{"formula": "LaBr₂ (lanthanum dibromide)", "sg": "No. 164", "xc": "r²SCAN+D4", "B_0 [GPa]": 17}
{"formula": "Re₄TcC₃ (rhenium technetium carbide)", "sg": "No. 187", "xc": "DFT (PBEsol)", "B_0 [GPa]": 422}
{"formula": "Ruddlesden-Popper strontium orthotitanate", "xc": "r2SCAN meta-GGA", "B_0 [GPa]": 139}
{"formula": "La₂(CN₂)₃", "sg": "No. 167", "xc": "r2SCAN meta-GGA", "B_0 [GPa]": 68}
{"formula": "RbHTe₂O₆F₂", "sg": "No. 1", "xc": "r²SCAN+rVV10", "B_0 [GPa]": 22}
{"formula": "Cd₂TeI₂", "sg": "No. 119", "xc": "r²SCAN+rVV10", "B_0 [GPa]": 18}
{"formula": "CuAuGa2O4", "sg": "P-6m2", "xc": "r2SCAN meta-GGA", "B_0 [GPa]": 177}
{"formula": "TaVB₂ (tantalum vanadium boride)", "sg": "No. 26", "xc": "r2SCAN meta-GGA", "B_0 [GPa]": 290}